Simulation summary

Within r²SCAN on HSE06 geometries, the N_O-Mg_Al associate in sapphire (alumina) (charge 0, spin 1, about C1 symmetry, nucleus: N with 3 Al at 1.91 to 2.25 Å and 1 Mg at 2.30 Å, part of the defect and with the most spin) (remark: in a test radical the isotropic part was over 25% off the all-electron value) is found to have an isotropic ¹⁴N hyperfine coupling a of 37.5 MHz and an axial ¹⁴N hyperfine coupling b (A∥ = a + 2b) of -19.6 MHz.

Within GGA-PBEsol, the 8-formula-unit perovskite SrTiO3 cell containing 2 Na in place of Sr and 1 vacant O site (lowest-energy config. found, stress = 0, SG P1, pseudocubic a ≤ b ≤ c, single domain, 0 K, const. strain) (remark: the same calculation in r2SCAN+rVV10 missed its lab check; a very soft mode makes the permittivity uncertain along one axis; the cell is polar, so this may be a frozen ferroelectric's response; its symmetry isn't settled; omits the quantum motion that keeps real SrTiO3 non-polar) is found to have a lowest principal static permittivity of 92.2, a middle principal static permittivity of 145 and a highest principal static permittivity of 530.

vacancy-containing ZrO2, antipolar o-phase (Pbca), 3.12% of O lattice sites unoccupied without compensation (in-plane lattice fixed to that of the (111)-oriented polar phase under +2% biaxial strain, own lowest-energy orientation, Zr32O62 supercell) was studied in r²SCAN+rVV10, where its mean Bader charge of Zr equals 2.61 e and its mean Bader charge of O equals -1.35 e.

The N_i defect in 3C-silicon carbide (q = +1, S = 2/2, without phonon–carrier scattering, n_def = 1×10²⁰ cm⁻³) was studied in HSE06 (partly with r²SCAN force constants) + T-matrix and Boltzmann transport (remark: the same calculation in r2SCAN missed its lab check on dopants that give free carriers; the defect's scattering is probably a little low; leaves out scattering by the defect's spin or reorientation; may not be converged in the phonon mesh; from a small supercell, whose images affect the defect strongly), where its reduction of the lattice thermal conductivity at 300 K equals 50 % and its added thermal resistivity at 300 K equals 1.9 m K/kW.

interstitial F in amorphous Ga-Zn oxide (Ga:Zn = 1:5) (charge -1, as a fluoride ion, with F bonded to Ga at 2.00 Å, Zn at 2.04 Å, Zn at 2.30 Å) was studied in r2SCAN meta-GGA (remark: a learned potential made the glass), where its highest harmonic wavenumber of the defect's atoms, with the host held equals 370 cm-1 and its Bader charge of that F equals -0.80 e.

Ir(acac)3 adsorbed on Ir(111) precovered with 3.7 NH per nm² (1.61 nm² cell, acac: acetylacetonate) was studied in rev-vdW-DF2 (remark: the layer has a lower arrangement that the search missed; the search may have missed a lower arrangement of the layer), where its shortest bond from adsorbate C to surface Ir equals 2.17 Å, its shortest bond from adsorbate O to surface Ir equals 2.13 Å and its longest C-O bond length within the adsorbate equals 1.44 Å.

Within PBEsol on HSE06 geometries, the v_O-Nb_Hf associate in m-hafnium oxide (net charge +2, electron spin 1/2, host O site with 3 bonds to Hf averaging 2.08 Å, symmetry close to C1) is found to have a net spin on all the Hf atoms of 0.23 electrons, a net spin on all the Nb atoms of 0.45 electrons and a net spin on all the O atoms of 0.32 electrons.

Within r²SCAN molecular dynamics, a primary knock-on oxygen atom in IGZO (InGaZnO4) (layered, Ga/Zn-ordered, axes b < a < c, PKA bonded to 1 Ga and 3 In, 182-atom supercell, 0 K, recoil ~3° off [001], 56° from the closest bond direction, impact parameter 1.7 Å to the O atom 4.5 Å ahead) (remark: may be off, as a trajectory didn't conserve energy well) is found to have a farthest excursion of the struck atom (after a recoil of 15.7 eV) of 5.57 Å.

Within ωB97M-V//ωB97X-D3(BJ), the encounter complex of IrH(CO)4 and SiCl2 preceding the gas-phase insertion that yields Ir(SiHCl2)(CO)4 (calculated as a singlet) (remark: not checked against measurements) is found to have an enthalpy at 298 K relative to the separated reactants of -19.3 kJ/mol.

Within RPBE on rescaled r²SCAN geometries, a freestanding 3.09-nm-thick (010)-oriented thin film of orthorhombic titanium disilicide (TiSi2) (space group Fddd, #70) (slab of 45 atomic planes with two silicon-terminated surfaces, each cut 0.72 Å above the next titanium plane, indexed with a shortest and c longest) is found to have a density of states at the Fermi level of 0.439 states/(eV atom).

Within r2SCAN meta-GGA, Ag solute at the Σ5(210)[001] STGB in bcc W (most favorable segregation site, 1 solute per 0.90 nm²) is found to have a shortest Ag-W distance from the solute of 2.90 Å, a Bader charge of the Ag solute of -0.39 e and a Voronoi volume of the Ag solute of 19.4 Å³.

Within TASK on r²SCAN geometries, InSb (F-43m) with Se on 3.12% of the Sb sites (4.5×10²⁰ cm⁻³) (periodic array of neutral dopants, at the undoped r2SCAN+rVV10 lattice, no spin-orbit coupling) (remark: not checked against measurements) is found to have a dopant scattering potential for electrons (rms matrix element times cell volume, between states 0.83 Å⁻¹ apart and 0.74 eV from the band edge) of 240 eV Å³.

Within r2SCAN meta-GGA, Lu-doped antipolar orthorhombic Pbca Hf0.5Zr0.5O2 with 6.25% Lu on the cation sites and 1.56% charge-compensating O vacancies on the O sites (on a (111) polar-phase template at +2% epitaxial strain, in its own energetically favored orientation, one Hf15Zr15Lu2O63 quasirandom configuration) (remark: not checked against measurements) is found to have an energy relative to the polar Pca21 film of -4.5 meV per formula unit.

The band of the bend of NH bonded to two Si (mixed with the antisymmetric Si-N stretch of NH bonded to two Si; the 2nd highest in wavenumber of 3 such; one mode per cell) at the reacting site after the step N-HfCl3* + NH3 → N-HfCl2(NH2)* + HCl (earlier: HfCl4 binds at N-H and loses Cl as HCl) on β-Si3N4(0001) with 6.0 NH2 and 6.0 NH per nm² (1.5 nm² cell) was studied in GGA-PBEsol (remark: such values missed their lab check in r2SCAN+rVV10; the product may have lower forms), where its harmonic wavenumber equals 1106 cm-1.

The Sn_Ga defect in cubic ordered Ga0.75Al0.25P (space group P-43m, #215) (chemically ordered alloy, elemental reservoirs (Δμi = 0 for all species)) was studied in rev-vdW-DF2 with HSE06 band edges (remark: not checked against measurements), where its formation energy with Fermi level in mid gap equals 1.24 eV and its most stable charge with Fermi level in mid gap equals 1 e.

Hf migration by the vacancy mechanism in MoP (space group P-6m2) (on Mo's site, paired with a vacancy of Mo) was studied in optB86b-vdW on r²SCAN geometries (remark: not checked against measurements; a structure wasn't relaxed in its final electronic state; a saddle isn't fully relaxed; activation energies built on it missed their lab check), where its migration barrier (within the (001) plane) equals 3.98 eV, its upper bound on the migration barrier (in all three dimensions) equals 5.43 eV and its top of the highest hop in which the guest moves (above the lowest guest-vacancy pair) equals 3.15 eV.

the second transition state in the aqueous cleavage of the Ge-Si bond of GeH(OH)2-SiH3 (a cluster model of SiGe) by HF with H3O⁺ (3 further explicit waters, etchant at 1 mol/L, its parts already together, associative path; at this point: Ge-Si breaks and 4 H transfers) was studied in B3LYP-D4/C-PCM, where its Ge-Si distance (bond to the leaving group) equals 3.195 Å and its magnitude of the imaginary frequency equals 190 cm-1.

Within HSE06 band edges on the r²SCAN+rVV10 line-up, the TaC/Ga0.67Sc0.33N/TaC stack in short circuit ((0001)-oriented wurtzite film, C-terminated (111) electrodes) (8-cation-layer film, minority cations ordered in zigzag chains, NaCl-type TaC electrodes strained to the film's lattice, monodomain, sharp interfaces) (remark: this method missed its lab check) is found to have an electron barrier (interface that the polarization points away from) of 2.22 eV, an electron barrier (interface that the polarization points toward) of 2.55 eV, a hole barrier (interface that the polarization points away from) of 2.12 eV and a hole barrier (interface that the polarization points toward) of 1.79 eV.

An In atom (bonded to 5 O; 3.27 Å from the defect) at an O vacancy (charge +2; the missing O was bonded to 1 In, 1 Ga and 1 Zn; nearest metals Zn at 1.8 Å, Ga at 2.0 Å, In at 2.6 Å, In at 3.3 Å and In at 3.4 Å) in In-Ga-Zn oxide (amorphous, 3:1:2 metal atomic ratio) was studied in r2SCAN meta-GGA (remark: such values missed their lab check, which had only other elements; a learned potential made the glass; the structure isn't a minimum in HSE06), where its quadrupole coupling C_Q of ¹¹⁵In equals 104 MHz and its field-gradient asymmetry η equals 0.73.

Within HSE06 ΔSCF on r²SCAN geometries, a Ga atom (neighbours O at 1.82, 1.83 and 1.94 Å; H at 1.60 Å; nearest metal Zn at 2.79 Å; 1.6 Å from the defect) at an O vacancy holding two H (charge 0; as two H on metals; the missing O was bonded to 2 Ga and 2 Zn; nearest metals Ga at 2.2 Å, Ga at 2.4 Å, Zn at 2.5 Å, Zn at 2.6 Å and Ga at 3.6 Å) in amorphous Ga-Zn oxide (Ga:Zn = 2:1) (remark: not checked against measurements; a learned potential made the glass) is found to have a core-level Ga 2p binding-energy shift (relative to its element's mean in the defect-free film) of -0.03 eV.

Within RPBE, an ordered alloy with magnesium at a site fraction x = 1/8 on the indium sublattice of indium phosphide (InP) (space group F-43m, #216) (In7MgP8 (F-43m), uncharged cell, stretched in the [111] direction with all other strains free to relax) (remark: not checked against measurements; earlier instabilities weren't tested) is found to have an ideal tensile strength (first peak of the true stress) of 9.18 GPa, an engineering tensile strain at the peak stress of 15 % and a change in the ideal tensile strength from the pure host's of -1.2 %.

An In atom (bonded to 5 O; to 6 O without the defect; 2.51 Å from the defect) at an O vacancy holding one H (charge +1; as H on metal; the missing O was bonded to 3 In; nearest metals In at 2.1 Å, In at 2.3 Å, In at 2.5 Å, In at 3.1 Å and In at 3.2 Å) in In-Ga-Zn oxide (amorphous, 4:1:1 metal atomic ratio) was studied in r2SCAN meta-GGA (remark: such values missed their lab check, which had only other elements; a learned potential made the glass), where its quadrupole coupling C_Q of ¹¹⁵In equals 104 MHz and its field-gradient asymmetry η equals 0.60.

B_Mo in a-MoN (mean value over the sites sampled) was studied in RPBE on r²SCAN geometries (remark: not checked against measurements; a learned potential made the glass; the glass settled further at some sites), where its substitution energy (against bulk B and bulk Mo) equals 0.75 eV.

A Ga atom (bonded to 5 O; 3.18 Å from the defect) at an O vacancy (charge +2; the missing O was bonded to 2 Ga and 1 Zn; nearest metals Ga at 1.8 Å, Zn at 2.4 Å, Ga at 2.5 Å, Ga at 3.2 Å and Ga at 3.5 Å) in amorphous Ga-Zn oxide (Ga:Zn = 5:1) was studied in r2SCAN meta-GGA (remark: not checked against measurements; a learned potential made the glass; without the cell's charged background, about 0.2 eV higher per unit of positive charge; with the core hole its sign may differ), where its initial-state Ga 1s binding-energy shift (relative to its element's mean in the defect-free film) equals 0.35 eV and its initial-state Ga 1s binding-energy shift (relative to the same atom without the defect) equals 0.06 eV.